Relaxed structures from a DFT study of these cases:
- MoO2Cl2 adsorbed on a full inhibitor layer of methanethiol (bound by MeSH → CH3S* + ½ H2; 6.2 per nm²) on bare TiN(100)
- the reaction MoO2Cl2 → MoO2Cl* + Cl* at a full inhibitor layer of methanethiol (bound by MeSH → CH3S* + ½ H2; 6.2 per nm²) on bare TiN(100)
- the reaction [CH3S]* + MoO2Cl2 → Cl* + [CH3S]MoO2Cl at a full inhibitor layer of methanethiol (bound by MeSH → CH3S* + ½ H2; 6.2 per nm²) on bare TiN(100)
- MoO2Cl2 adsorbed on a full inhibitor layer of methanethiol (bound by MeSH → CH3S* + ½ H2; 6.2 per nm²), less one molecule per cell, on bare TiN(100)
- the reaction [CH3S]* + MoO2Cl2 → Cl* + [CH3S]MoO2Cl* at a full inhibitor layer of methanethiol (bound by MeSH → CH3S* + ½ H2; 6.2 per nm²), less one molecule per cell, on bare TiN(100)
- the reaction MoO2Cl2 → MoO2Cl* + Cl* at a full inhibitor layer of methanethiol (bound by MeSH → CH3S* + ½ H2; 6.2 per nm²), less one molecule per cell, on bare TiN(100)

They can include metastable forms and reference structures, such as a clean host or a free molecule. Learned potentials proposed many of the starting structures, and made any amorphous part.

A slab (C11Cl2H33MoN80O2S11Ti80), relaxed in r2SCAN+rVV10 with the first 80 atoms held:
220
Lattice="13.3585 0 0 0 13.3585 0 0 0 27.5" pbc="T T F"
N 0 0 6
N 6.679 0 6
Ti 4.676 0.668 6
Ti 11.355 0.668 6
N 2.672 1.336 6
N 9.351 1.336 6
Ti 0.668 2.004 6
Ti 7.347 2.004 6
N 5.343 2.672 6
N 12.023 2.672 6
Ti 3.34 3.34 6
Ti 10.019 3.34 6
N 1.336 4.008 6
N 8.015 4.008 6
Ti 6.011 4.676 6
Ti 12.691 4.676 6
N 4.008 5.343 6
N 10.687 5.343 6
Ti 2.004 6.011 6
Ti 8.683 6.011 6
N 0 6.679 6
N 6.679 6.679 6
Ti 4.676 7.347 6
Ti 11.355 7.347 6
N 2.672 8.015 6
N 9.351 8.015 6
Ti 0.668 8.683 6
Ti 7.347 8.683 6
N 5.343 9.351 6
N 12.023 9.351 6
Ti 3.34 10.019 6
Ti 10.019 10.019 6
N 1.336 10.687 6
N 8.015 10.687 6
Ti 6.011 11.355 6
Ti 12.691 11.355 6
N 4.008 12.023 6
N 10.687 12.023 6
Ti 2.004 12.691 6
Ti 8.683 12.691 6
Ti 0 0 8.112
Ti 6.679 0 8.112
N 4.676 0.668 8.112
N 11.355 0.668 8.112
Ti 2.672 1.336 8.112
Ti 9.351 1.336 8.112
N 0.668 2.004 8.112
N 7.347 2.004 8.112
Ti 5.343 2.672 8.112
Ti 12.023 2.672 8.112
N 3.34 3.34 8.112
N 10.019 3.34 8.112
Ti 1.336 4.008 8.112
Ti 8.015 4.008 8.112
N 6.011 4.676 8.112
N 12.691 4.676 8.112
Ti 4.008 5.343 8.112
Ti 10.687 5.343 8.112
N 2.004 6.011 8.112
N 8.683 6.011 8.112
Ti 0 6.679 8.112
Ti 6.679 6.679 8.112
N 4.676 7.347 8.112
N 11.355 7.347 8.112
Ti 2.672 8.015 8.112
Ti 9.351 8.015 8.112
N 0.668 8.683 8.112
N 7.347 8.683 8.112
Ti 5.343 9.351 8.112
Ti 12.023 9.351 8.112
N 3.34 10.019 8.112
N 10.019 10.019 8.112
Ti 1.336 10.687 8.112
Ti 8.015 10.687 8.112
N 6.011 11.355 8.112
N 12.691 11.355 8.112
Ti 4.008 12.023 8.112
Ti 10.687 12.023 8.112
N 2.004 12.691 8.112
N 8.683 12.691 8.112
Ti 11.354 0.609 10.198
Ti 4.667 0.7 10.241
N 9.351 1.331 10.235
Ti 0.712 1.972 10.216
Ti 7.345 2.027 10.22
N 12.022 2.657 10.239
Ti 9.994 3.378 10.212
Ti 6.02 4.674 10.204
Ti 12.675 4.68 10.229
Ti 1.99 6.011 10.239
Ti 8.709 5.961 10.221
N 6.677 6.69 10.237
Ti 11.354 7.325 10.212
Ti 4.624 7.373 10.227
N 9.345 8.013 10.234
Ti 0.688 8.653 10.246
Ti 7.329 8.714 10.192
Ti 3.348 10.015 10.24
Ti 10.027 10.058 10.218
Ti 12.696 11.338 10.231
Ti 5.994 11.399 10.231
Ti 2.007 12.699 10.247
Ti 8.695 12.659 10.239
N 6.689 0.017 10.272
N 2.681 1.337 10.283
N 5.35 2.686 10.259
Ti 3.347 3.334 10.25
N 1.336 3.995 10.268
N 8.014 4.012 10.272
N 10.687 5.338 10.282
N 4 5.353 10.268
N 13.349 6.667 10.257
N 2.664 8.016 10.287
N 12.025 9.339 10.256
N 5.343 9.369 10.259
N 1.342 10.675 10.277
N 8.001 10.693 10.262
N 4 12.042 10.271
N 10.696 12.007 10.284
N 0.002 13.34 10.25
N 11.312 0.68 12.216
Ti 9.35 1.293 12.209
Ti 12.011 2.662 12.2
N 6.012 4.75 12.214
Ti 6.676 6.688 12.204
Ti 9.341 8.017 12.204
N 7.375 8.649 12.217
N 9.948 10.006 12.249
N 4.726 0.732 12.287
N 0.631 1.951 12.266
N 7.4 2.019 12.276
N 10.037 3.296 12.267
N 3.394 3.358 12.329
N 12.684 4.587 12.309
N 1.94 5.984 12.283
N 8.662 6.038 12.35
N 4.707 7.402 12.316
N 11.303 7.369 12.258
N 0.631 8.625 12.324
N 3.403 10.041 12.283
Ti 7.986 10.694 12.33
N 12.725 11.315 12.302
N 5.989 11.438 12.281
N 1.951 12.679 12.323
N 8.74 12.662 12.335
Ti 5.385 2.728 12.353
Ti 1.361 3.941 12.364
Ti 3.964 5.393 12.377
Ti 13.32 6.642 12.359
Ti 5.361 9.376 12.378
Ti 12.024 9.35 12.359
Ti 1.37 10.623 12.376
Ti 4.002 12.1 12.376
Ti 13.351 13.331 12.35
Ti 6.699 0.013 12.461
Ti 10.777 11.971 12.643
Ti 2.678 1.34 12.713
Ti 8.013 4.012 12.681
Ti 10.694 5.336 12.667
Ti 2.677 8.006 12.698
H 11.241 1.887 14.412
S 6.246 3.821 14.538
S 6.605 9.59 14.538
S 3.665 0.026 14.593
S 1.636 2.648 14.582
S 9.536 4.282 14.632
S 3.116 6.345 14.572
S 12.105 6.375 14.56
H 10.026 8.086 14.589
S 2.294 9.622 14.58
S 11.444 10.074 14.638
S 12.293 13.048 14.618
Cl 7.107 0.05 14.74
H 9.101 9.576 15.012
C 10.041 9.041 15.129
C 11.73 1.3 15.203
H 13.019 4.219 15.171
H 5.243 7.354 15.166
H 1.555 12.349 15.195
H 3.736 3.619 15.288
H 8.345 6.302 15.255
H 0.325 8.425 15.344
H 5.278 11.444 15.37
H 12.581 1.862 15.587
C 12.744 5.128 15.701
C 4.417 6.889 15.705
C 2.384 12.807 15.728
C 2.867 3.195 15.789
C 8.924 5.541 15.783
C 1.151 8.955 15.815
C 5.746 10.562 15.804
H 10.981 1.163 15.984
H 5.93 2.048 16.144
H 7.625 2.557 16.072
C 6.595 2.905 16.065
H 0.273 5.533 16.19
H 4.784 6.018 16.249
H 10.163 8.777 16.182
H 2.009 0.301 16.296
H 9.778 6.011 16.27
H 4.984 9.931 16.261
H 3.174 2.335 16.385
H 2.413 3.953 16.428
H 11.981 4.899 16.446
H 4.002 7.615 16.406
H 0.754 9.783 16.403
H 2.835 12.077 16.401
H 8.292 5.059 16.527
H 1.704 8.272 16.462
H 6.471 10.882 16.553
S 9.517 12.138 16.819
H 6.429 3.583 16.905
H 11.697 11.261 17.068
C 11.046 11.79 17.763
O 6.867 0.191 18.098
H 11.532 12.713 18.075
Cl 9.48 2.231 18.264
Mo 8.53 0.157 18.37
H 10.809 11.177 18.631
O 8.854 12.83 19.878

A slab (C10ClH30N80S10Ti80), relaxed in r2SCAN+rVV10 with the first 80 atoms held:
211
Lattice="13.3585 0 0 0 13.3585 0 0 0 27.5" pbc="T T F"
N 0 0 6
N 6.679 0 6
Ti 4.676 0.668 6
Ti 11.355 0.668 6
N 2.672 1.336 6
N 9.351 1.336 6
Ti 0.668 2.004 6
Ti 7.347 2.004 6
N 5.343 2.672 6
N 12.023 2.672 6
Ti 3.34 3.34 6
Ti 10.019 3.34 6
N 1.336 4.008 6
N 8.015 4.008 6
Ti 6.011 4.676 6
Ti 12.691 4.676 6
N 4.008 5.343 6
N 10.687 5.343 6
Ti 2.004 6.011 6
Ti 8.683 6.011 6
N 0 6.679 6
N 6.679 6.679 6
Ti 4.676 7.347 6
Ti 11.355 7.347 6
N 2.672 8.015 6
N 9.351 8.015 6
Ti 0.668 8.683 6
Ti 7.347 8.683 6
N 5.343 9.351 6
N 12.023 9.351 6
Ti 3.34 10.019 6
Ti 10.019 10.019 6
N 1.336 10.687 6
N 8.015 10.687 6
Ti 6.011 11.355 6
Ti 12.691 11.355 6
N 4.008 12.023 6
N 10.687 12.023 6
Ti 2.004 12.691 6
Ti 8.683 12.691 6
Ti 0 0 8.112
Ti 6.679 0 8.112
N 4.676 0.668 8.112
N 11.355 0.668 8.112
Ti 2.672 1.336 8.112
Ti 9.351 1.336 8.112
N 0.668 2.004 8.112
N 7.347 2.004 8.112
Ti 5.343 2.672 8.112
Ti 12.023 2.672 8.112
N 3.34 3.34 8.112
N 10.019 3.34 8.112
Ti 1.336 4.008 8.112
Ti 8.015 4.008 8.112
N 6.011 4.676 8.112
N 12.691 4.676 8.112
Ti 4.008 5.343 8.112
Ti 10.687 5.343 8.112
N 2.004 6.011 8.112
N 8.683 6.011 8.112
Ti 0 6.679 8.112
Ti 6.679 6.679 8.112
N 4.676 7.347 8.112
N 11.355 7.347 8.112
Ti 2.672 8.015 8.112
Ti 9.351 8.015 8.112
N 0.668 8.683 8.112
N 7.347 8.683 8.112
Ti 5.343 9.351 8.112
Ti 12.023 9.351 8.112
N 3.34 10.019 8.112
N 10.019 10.019 8.112
Ti 1.336 10.687 8.112
Ti 8.015 10.687 8.112
N 6.011 11.355 8.112
N 12.691 11.355 8.112
Ti 4.008 12.023 8.112
Ti 10.687 12.023 8.112
N 2.004 12.691 8.112
N 8.683 12.691 8.112
Ti 11.354 0.608 10.198
Ti 4.668 0.699 10.243
N 9.352 1.331 10.233
Ti 0.711 1.973 10.217
Ti 7.345 2.025 10.222
N 12.022 2.657 10.24
Ti 9.994 3.377 10.213
Ti 6.019 4.673 10.205
Ti 12.674 4.68 10.23
Ti 1.989 6.011 10.238
Ti 8.708 5.958 10.218
N 6.676 6.688 10.236
Ti 11.357 7.325 10.207
Ti 4.624 7.373 10.227
N 9.346 8.013 10.23
Ti 0.688 8.656 10.25
Ti 7.327 8.713 10.19
Ti 3.348 10.016 10.243
Ti 10.03 10.062 10.217
Ti 12.694 11.34 10.231
Ti 5.996 11.401 10.233
Ti 2.007 12.699 10.25
Ti 8.697 12.659 10.238
N 6.69 0.016 10.275
N 2.681 1.337 10.285
N 5.35 2.685 10.259
Ti 3.347 3.333 10.251
N 1.336 3.996 10.268
N 8.014 4.01 10.273
N 10.688 5.338 10.281
N 4 5.353 10.267
N 13.35 6.668 10.257
N 2.663 8.016 10.287
N 12.026 9.34 10.256
N 5.343 9.37 10.26
N 1.342 10.676 10.278
N 8.002 10.692 10.262
N 4 12.042 10.272
N 10.696 12.008 10.273
N 0.002 13.341 10.251
N 11.311 0.677 12.215
Ti 9.351 1.289 12.207
Ti 12.01 2.666 12.201
N 6.011 4.747 12.22
Ti 6.675 6.685 12.202
Ti 9.34 8.013 12.192
N 7.376 8.646 12.21
N 4.728 0.73 12.29
N 0.63 1.953 12.267
N 7.401 2.015 12.279
N 10.036 3.295 12.27
N 3.393 3.358 12.331
N 12.683 4.591 12.314
N 1.941 5.985 12.283
N 8.661 6.039 12.346
N 4.708 7.402 12.317
N 11.3 7.371 12.253
N 0.63 8.626 12.327
N 3.404 10.041 12.284
N 9.952 10.001 12.251
Ti 7.99 10.694 12.331
N 12.721 11.322 12.305
N 5.991 11.436 12.287
N 1.95 12.681 12.326
N 8.746 12.658 12.33
Ti 5.386 2.727 12.353
Ti 1.361 3.943 12.364
Ti 3.963 5.394 12.375
Ti 13.32 6.644 12.356
Ti 12.012 9.347 12.356
Ti 5.366 9.374 12.378
Ti 1.369 10.625 12.378
Ti 4.004 12.101 12.377
Ti 13.346 13.338 12.354
Ti 6.7 0.011 12.472
Ti 2.676 1.342 12.711
Ti 8.016 4.011 12.678
Ti 10.694 5.342 12.659
Ti 2.676 8.008 12.697
Ti 10.785 11.967 12.687
H 11.172 1.908 14.392
S 6.26 3.806 14.546
H 9.403 8.841 14.532
S 6.636 9.575 14.532
S 3.664 0.026 14.597
S 1.628 2.652 14.584
S 9.53 4.317 14.633
S 3.116 6.346 14.573
S 12.085 6.409 14.552
S 2.285 9.625 14.58
S 11.45 10.179 14.619
S 12.287 13.101 14.634
Cl 7.149 0.023 14.749
C 11.685 1.351 15.188
H 13.045 4.278 15.181
H 8.408 6.404 15.156
H 5.227 7.387 15.165
H 1.548 12.351 15.183
H 3.736 3.609 15.286
H 0.304 8.435 15.317
C 10.089 9.216 15.301
H 5.281 11.412 15.353
H 12.525 1.942 15.554
C 12.743 5.183 15.706
C 8.904 5.617 15.729
C 4.416 6.894 15.704
C 2.375 12.807 15.723
C 2.861 3.201 15.788
H 10.508 8.368 15.84
C 1.123 8.966 15.801
C 5.762 10.541 15.794
H 10.953 1.207 15.983
H 9.493 9.84 15.965
H 7.659 2.548 16.084
C 6.627 2.894 16.075
H 5.967 2.032 16.151
H 0.258 5.61 16.2
H 4.807 6.02 16.226
H 1.995 0.3 16.289
H 9.745 6.047 16.273
H 5.008 9.901 16.251
H 3.156 2.343 16.394
H 2.414 3.97 16.418
H 11.979 4.937 16.445
H 8.192 5.181 16.427
H 3.993 7.598 16.422
H 0.716 9.796 16.378
H 2.817 12.073 16.396
H 1.664 8.282 16.457
H 6.479 10.876 16.544
H 6.45 3.572 16.911

A molecule (CClH3MoO2S), relaxed in r2SCAN+rVV10:
9
CClH3MoO2S
C 1.305 -0.947 0.073
S 1.105 0.837 -0.268
H 0.906 -1.202 1.052
H 0.806 -1.527 -0.702
H 2.374 -1.145 0.058
Mo -1.185 0.98 -0.184
O -1.788 -0.367 -1.002
O -1.61 2.395 -0.99
Cl -1.913 0.976 1.963

A slab (C10Cl2H30MoN80O2S10Ti80), relaxed in r2SCAN+rVV10 with the first 80 atoms held:
215
Lattice="13.3585 0 0 0 13.3585 0 0 0 27.5" pbc="T T F"
N 0 0 6
N 6.679 0 6
Ti 4.676 0.668 6
Ti 11.355 0.668 6
N 2.672 1.336 6
N 9.351 1.336 6
Ti 0.668 2.004 6
Ti 7.347 2.004 6
N 5.343 2.672 6
N 12.023 2.672 6
Ti 3.34 3.34 6
Ti 10.019 3.34 6
N 1.336 4.008 6
N 8.015 4.008 6
Ti 6.011 4.676 6
Ti 12.691 4.676 6
N 4.008 5.343 6
N 10.687 5.343 6
Ti 2.004 6.011 6
Ti 8.683 6.011 6
N 0 6.679 6
N 6.679 6.679 6
Ti 4.676 7.347 6
Ti 11.355 7.347 6
N 2.672 8.015 6
N 9.351 8.015 6
Ti 0.668 8.683 6
Ti 7.347 8.683 6
N 5.343 9.351 6
N 12.023 9.351 6
Ti 3.34 10.019 6
Ti 10.019 10.019 6
N 1.336 10.687 6
N 8.015 10.687 6
Ti 6.011 11.355 6
Ti 12.691 11.355 6
N 4.008 12.023 6
N 10.687 12.023 6
Ti 2.004 12.691 6
Ti 8.683 12.691 6
Ti 0 0 8.112
Ti 6.679 0 8.112
N 4.676 0.668 8.112
N 11.355 0.668 8.112
Ti 2.672 1.336 8.112
Ti 9.351 1.336 8.112
N 0.668 2.004 8.112
N 7.347 2.004 8.112
Ti 5.343 2.672 8.112
Ti 12.023 2.672 8.112
N 3.34 3.34 8.112
N 10.019 3.34 8.112
Ti 1.336 4.008 8.112
Ti 8.015 4.008 8.112
N 6.011 4.676 8.112
N 12.691 4.676 8.112
Ti 4.008 5.343 8.112
Ti 10.687 5.343 8.112
N 2.004 6.011 8.112
N 8.683 6.011 8.112
Ti 0 6.679 8.112
Ti 6.679 6.679 8.112
N 4.676 7.347 8.112
N 11.355 7.347 8.112
Ti 2.672 8.015 8.112
Ti 9.351 8.015 8.112
N 0.668 8.683 8.112
N 7.347 8.683 8.112
Ti 5.343 9.351 8.112
Ti 12.023 9.351 8.112
N 3.34 10.019 8.112
N 10.019 10.019 8.112
Ti 1.336 10.687 8.112
Ti 8.015 10.687 8.112
N 6.011 11.355 8.112
N 12.691 11.355 8.112
Ti 4.008 12.023 8.112
Ti 10.687 12.023 8.112
N 2.004 12.691 8.112
N 8.683 12.691 8.112
Ti 4.636 0.71 10.225
Ti 11.335 0.66 10.247
Ti 0.672 1.974 10.244
Ti 7.382 2.041 10.225
N 5.351 2.684 10.246
N 12.021 2.652 10.249
Ti 3.333 3.33 10.236
Ti 12.677 4.633 10.247
Ti 5.994 4.674 10.216
Ti 1.992 6.008 10.23
Ti 8.7 5.962 10.229
N 6.678 6.692 10.241
Ti 11.362 7.306 10.18
Ti 4.629 7.386 10.23
N 9.352 8.016 10.226
Ti 0.725 8.659 10.221
Ti 7.351 8.737 10.186
N 12.025 9.337 10.232
Ti 3.354 10.026 10.231
Ti 9.994 10.071 10.214
Ti 6.023 11.361 10.233
Ti 12.681 11.36 10.195
Ti 2.004 12.695 10.248
Ti 8.711 12.664 10.224
N 6.681 0.018 10.251
N 2.661 1.335 10.276
N 9.353 1.334 10.276
Ti 10.036 3.343 10.254
N 1.334 3.991 10.273
N 8.013 4.013 10.301
N 10.694 5.331 10.292
N 4 5.356 10.263
N 13.355 6.659 10.254
N 2.675 8.015 10.285
N 5.351 9.368 10.251
N 1.345 10.678 10.264
N 8.013 10.704 10.28
N 4.01 12.04 10.268
N 10.687 12.022 10.278
N 13.348 13.345 10.26
Ti 6.685 0.023 12.219
Ti 6.68 6.689 12.203
N 11.313 7.385 12.201
Ti 9.349 8.024 12.187
N 7.395 8.668 12.223
Ti 12.033 9.338 12.195
N 12.698 11.266 12.186
N 11.324 0.644 12.302
N 4.703 0.726 12.279
N 0.638 1.935 12.271
N 7.387 1.976 12.271
N 10.016 3.325 12.257
N 3.384 3.353 12.318
N 12.712 4.622 12.291
N 5.994 4.759 12.28
N 1.941 5.993 12.286
N 8.662 6.067 12.331
N 4.714 7.405 12.31
N 0.641 8.635 12.308
Ti 5.372 9.395 12.345
N 3.405 10.044 12.273
N 10.042 9.983 12.328
N 6.014 11.433 12.327
N 1.946 12.668 12.323
N 8.668 12.717 12.29
Ti 13.322 13.286 12.345
Ti 9.358 1.325 12.408
Ti 5.334 2.733 12.351
Ti 1.355 3.943 12.369
Ti 3.974 5.402 12.366
Ti 13.348 6.665 12.356
Ti 1.385 10.618 12.374
Ti 3.981 12.091 12.368
Ti 7.98 3.989 12.522
Ti 10.715 5.392 12.522
Ti 12.022 2.669 12.596
Ti 2.659 1.331 12.731
Ti 2.685 8.004 12.688
Ti 7.996 10.683 12.665
Ti 10.684 11.982 12.674
O 11.782 2.769 14.347
S 12.114 6.587 14.512
S 6.633 9.543 14.537
S 12.441 12.095 14.491
H 6.962 0.97 14.64
O 9.454 1.42 14.562
S 1.624 2.624 14.59
S 6.255 3.289 14.563
S 9.457 4.584 14.621
S 3.155 6.329 14.569
S 2.286 9.646 14.569
S 9.18 11.607 14.645
S 3.658 13.333 14.591
H 10.253 9.463 15.033
H 8.346 6.627 15.093
H 5.33 7.254 15.111
H 5.722 11.671 15.241
H 1.558 12.328 15.249
C 6.517 1.683 15.347
H 3.73 3.584 15.322
H 13.129 4.556 15.346
H 0.166 8.687 15.264
Mo 10.267 2.604 15.552
H 5.55 1.302 15.666
C 8.681 5.793 15.715
C 4.497 6.832 15.673
C 9.799 10.237 15.656
C 5.977 10.733 15.734
C 2.848 3.166 15.804
C 12.917 5.543 15.755
C 1.042 9.1 15.764
C 2.403 12.778 15.767
H 12.632 0.608 15.962
C 12.073 13.036 15.984
H 0.49 6.02 16.059
H 11.004 13.242 16.058
H 7.193 1.788 16.19
H 7.842 5.315 16.215
H 4.833 5.953 16.226
H 8.968 9.806 16.213
H 5.076 10.313 16.182
H 2.059 0.282 16.339
H 10.55 10.621 16.346
H 3.142 2.308 16.409
H 2.382 3.92 16.439
H 9.416 6.142 16.438
H 4.131 7.589 16.369
H 1.479 8.336 16.409
H 0.745 9.962 16.363
H 2.855 12.043 16.432
H 6.726 10.92 16.504
H 12.257 5.436 16.615
H 12.38 12.459 16.858
Cl 11.906 2.581 17.251
Cl 8.818 2.986 17.419

A slab (C10Cl2H30MoN80O2S10Ti80), relaxed in r2SCAN+rVV10 with the first 80 atoms held:
215
Lattice="13.3585 0 0 0 13.3585 0 0 0 27.5" pbc="T T F"
N 0 0 6
N 6.679 0 6
Ti 4.676 0.668 6
Ti 11.355 0.668 6
N 2.672 1.336 6
N 9.351 1.336 6
Ti 0.668 2.004 6
Ti 7.347 2.004 6
N 5.343 2.672 6
N 12.023 2.672 6
Ti 3.34 3.34 6
Ti 10.019 3.34 6
N 1.336 4.008 6
N 8.015 4.008 6
Ti 6.011 4.676 6
Ti 12.691 4.676 6
N 4.008 5.343 6
N 10.687 5.343 6
Ti 2.004 6.011 6
Ti 8.683 6.011 6
N 0 6.679 6
N 6.679 6.679 6
Ti 4.676 7.347 6
Ti 11.355 7.347 6
N 2.672 8.015 6
N 9.351 8.015 6
Ti 0.668 8.683 6
Ti 7.347 8.683 6
N 5.343 9.351 6
N 12.023 9.351 6
Ti 3.34 10.019 6
Ti 10.019 10.019 6
N 1.336 10.687 6
N 8.015 10.687 6
Ti 6.011 11.355 6
Ti 12.691 11.355 6
N 4.008 12.023 6
N 10.687 12.023 6
Ti 2.004 12.691 6
Ti 8.683 12.691 6
Ti 0 0 8.112
Ti 6.679 0 8.112
N 4.676 0.668 8.112
N 11.355 0.668 8.112
Ti 2.672 1.336 8.112
Ti 9.351 1.336 8.112
N 0.668 2.004 8.112
N 7.347 2.004 8.112
Ti 5.343 2.672 8.112
Ti 12.023 2.672 8.112
N 3.34 3.34 8.112
N 10.019 3.34 8.112
Ti 1.336 4.008 8.112
Ti 8.015 4.008 8.112
N 6.011 4.676 8.112
N 12.691 4.676 8.112
Ti 4.008 5.343 8.112
Ti 10.687 5.343 8.112
N 2.004 6.011 8.112
N 8.683 6.011 8.112
Ti 0 6.679 8.112
Ti 6.679 6.679 8.112
N 4.676 7.347 8.112
N 11.355 7.347 8.112
Ti 2.672 8.015 8.112
Ti 9.351 8.015 8.112
N 0.668 8.683 8.112
N 7.347 8.683 8.112
Ti 5.343 9.351 8.112
Ti 12.023 9.351 8.112
N 3.34 10.019 8.112
N 10.019 10.019 8.112
Ti 1.336 10.687 8.112
Ti 8.015 10.687 8.112
N 6.011 11.355 8.112
N 12.691 11.355 8.112
Ti 4.008 12.023 8.112
Ti 10.687 12.023 8.112
N 2.004 12.691 8.112
N 8.683 12.691 8.112
N 6.678 0.016 10.244
Ti 11.324 0.649 10.242
Ti 4.632 0.713 10.211
N 9.352 1.333 10.241
Ti 0.686 1.966 10.24
Ti 7.387 2.041 10.214
N 5.349 2.686 10.245
Ti 3.328 3.333 10.239
Ti 10.018 3.338 10.249
Ti 5.994 4.675 10.204
Ti 1.988 6.005 10.235
Ti 8.7 5.96 10.23
N 6.677 6.695 10.238
Ti 11.362 7.305 10.184
Ti 4.628 7.39 10.233
N 9.352 8.013 10.227
Ti 0.724 8.661 10.231
Ti 7.353 8.736 10.186
N 12.024 9.337 10.236
Ti 3.351 10.027 10.234
Ti 9.993 10.069 10.218
Ti 6.026 11.352 10.226
Ti 12.689 11.361 10.2
Ti 2.008 12.691 10.244
Ti 8.709 12.67 10.221
N 2.664 1.335 10.277
N 12.023 2.648 10.286
N 1.331 3.99 10.277
N 8.011 4.015 10.291
Ti 12.679 4.64 10.258
N 10.694 5.327 10.298
N 3.998 5.358 10.262
N 13.354 6.659 10.256
N 2.673 8.016 10.29
N 5.351 9.367 10.253
N 1.344 10.678 10.279
N 8.015 10.704 10.272
N 4.013 12.038 10.266
N 10.689 12.018 10.285
N 13.35 13.345 10.264
Ti 6.678 0.014 12.203
N 4.713 0.734 12.247
N 10.029 3.328 12.248
N 5.988 4.765 12.244
Ti 6.674 6.694 12.199
N 11.31 7.374 12.206
Ti 9.347 8.013 12.189
N 7.396 8.67 12.22
Ti 12.027 9.335 12.2
N 12.682 11.274 12.198
N 11.326 0.639 12.302
N 0.638 1.93 12.282
N 7.354 1.983 12.254
Ti 5.35 2.726 12.349
N 3.389 3.353 12.318
N 12.702 4.596 12.339
N 1.941 5.992 12.289
N 8.655 6.06 12.343
N 4.719 7.409 12.308
N 0.639 8.639 12.319
Ti 5.391 9.402 12.347
N 10.041 9.974 12.327
N 3.411 10.053 12.271
N 6.023 11.43 12.319
N 1.974 12.68 12.33
N 8.652 12.711 12.266
Ti 12.013 2.642 12.397
Ti 1.345 3.933 12.382
Ti 3.973 5.396 12.362
Ti 13.343 6.66 12.361
Ti 1.372 10.628 12.41
Ti 3.988 12.09 12.362
Ti 13.356 13.293 12.369
Ti 9.32 1.333 12.524
Ti 7.964 4.016 12.543
Ti 10.716 5.361 12.516
Ti 10.712 12.011 12.625
Ti 2.683 1.332 12.718
Ti 2.69 8.011 12.681
Ti 8.03 10.693 12.675
O 9.315 1.581 14.299
S 6.248 3.536 14.531
S 12.157 6.588 14.531
S 6.697 9.559 14.542
S 12.708 12.162 14.528
S 3.844 0.041 14.567
O 11.897 2.488 14.561
S 1.659 2.626 14.602
S 9.421 4.492 14.619
S 3.185 6.349 14.561
S 2.321 9.644 14.571
S 9.248 11.669 14.611
H 5.372 7.252 15.088
H 10.395 9.576 15.071
H 7.14 1.368 15.184
H 8.475 6.596 15.158
H 3.786 3.576 15.275
H 0.201 8.698 15.278
H 5.731 11.654 15.272
H 13.098 4.549 15.424
H 1.864 12.29 15.37
Mo 10.443 2.541 15.499
C 6.653 2.204 15.687
C 13.096 5.596 15.725
C 4.524 6.871 15.657
C 9.905 10.352 15.665
C 2.902 3.197 15.784
C 8.878 5.779 15.76
H 0.763 5.964 15.755
C 1.086 9.096 15.775
C 6.072 10.742 15.763
C 2.709 12.792 15.835
H 13.097 0.709 15.987
C 12.742 13.045 16.112
H 5.726 1.864 16.15
H 4.838 6.01 16.246
H 9.085 9.905 16.227
H 9.73 6.113 16.345
H 4.164 7.664 16.314
H 5.233 10.284 16.288
H 10.63 10.791 16.349
H 2.354 0.276 16.429
H 3.182 2.361 16.425
H 2.462 3.991 16.387
H 8.099 5.376 16.404
H 1.521 8.32 16.406
H 0.802 9.953 16.386
H 7.328 2.579 16.458
H 6.865 10.988 16.469
H 3.244 12.086 16.471
H 11.75 13.049 16.554
H 12.627 5.684 16.702
H 0.065 12.504 16.771
Cl 9.753 0.899 17.039
Cl 10.816 3.805 17.474
